Calculated properties

Within DFT (PBEsol), Ca2Rh3As in R-3m (+1% biaxial strain in the (0001) plane) is found to have a volume of 17.3 Å³/atom.